{"compound": "Ca/Zr co-substituted wurtzite AlN with cation-site fractions of 16.7% Ca and 16.7% Zr", "system": "(0001) film, εxx = εyy = +3%, single SQS cell (Al32Ca8Zr8N48)", "method": "r2SCAN+rVV10", "mean Bader charge of Al [e]": 2.48, "mean Bader charge of Ca [e]": 1.44, "mean Bader charge of Zr [e]": 2.28, "mean Bader charge of N [e]": -2.27}
{"compound": "tetragonal (P42/nmc) HfO2 doped with W on 6.25% of the cation sites and charge-compensating vacancies on 3.12% of the cation sites", "system": "relaxed lattice parameters and positions (zero stress), one Hf29W2O64 SQS, no configurational averaging", "method": "DFT-LDA", "remark": "the same calculation in r2SCAN+rVV10 missed its lab check; the tetragonal cell is distorted, and is tetragonal only on average; the cell is held, and may deform if free", "mean static permittivity (at fixed strain)": 31.9, "lowest principal static permittivity (at fixed strain)": 21.4, "middle principal static permittivity (at fixed strain)": 30.1, "highest principal static permittivity (at fixed strain)": 44.1}
{"compound": "amorphous TiO2 with 4.1 OH per nm²", "system": "reaction [C6H6N]* + Ru(tmm)(CO)3 → [C6H6N]Ru(tmm)(CO)2* + CO (Ru(tmm)(CO)3 = tricarbonyl(trimethylenemethane)ruthenium) at a full inhibitor layer of aniline (bound by aniline + OH* → C6H6N* + H2O; 2.7 per nm²), less one molecule per cell,, 1.46 nm² cell", "method": "optB88-vdW//r2SCAN+rVV10", "remark": "not checked against measurements; one patch of a glass that a learned potential made", "reaction energy (from the separated reactants to the adsorbed products) [eV]": 0.15, "reaction energy (from the separated reactants to the separated products) [eV]": 0.32}
{"compound": "the gas-phase dissociation tBuF⁺ → CH3CFCH3 + CH3⁺", "system": "parent molecule: tert-butyl fluoride", "method": "ωB97M-V//ωB97X-D3(BJ)", "remark": "not checked against measurements", "dissociation energy at 0 K [eV]": 3.18}
{"compound": "In/La co-substituted wurtzite AlN with cation-site fractions of 12.5% In and 12.5% La", "system": "relaxed lattice parameters and positions (zero stress), one Al36In6La6N48 SQS, no configurational averaging", "method": "r²SCAN", "static permittivity perpendicular to c (at fixed strain)": 10.96, "static permittivity along c (at fixed strain)": 13.23}
{"compound": "Cl⁻ + GeClBr2⁺ ion-pair channel of gas-phase GeCl2Br2 under electron impact", "method": "PBE0-D3(BJ)//ωB97X-D3(BJ)", "remark": "not checked against measurements", "thermochemical threshold energy at 0 K [eV]": 8.36}
{"compound": "the aqueous cleavage of the Si-O bond of Si(OH)3-OH by water", "system": "3 further explicit waters, in pure water, an alternative to the lowest path found, associative path", "method": "ωB97M-V/C-PCM//B3LYP-D4", "remark": "this method missed its lab check", "Gibbs energy barrier at 25 °C (largest rise from the reactants or any minimum reached first) [kJ/mol]": 98.7}
{"compound": "SiHI2(ads) → SiHI(ads) + I(ads) on Si-terminated PtSi(011) (axes b < a < c)", "method": "rev-vdW-DF2", "remark": "the saddle has no imaginary mode on a rigid slab", "Si-I distance in the transition state (breaking bond) [Å]": 2.77, "net Bader charge on the adsorbate in the transition state [e]": 0.09, "zero-point correction to the forward barrier [eV]": -0.02}